Calculated properties

According to LDA, Co6PtNi (space group P-6m2) (remark: doubtful: it includes the strain energy of another functional's geometry) has a heat of formation of 0.0 eV atom⁻¹.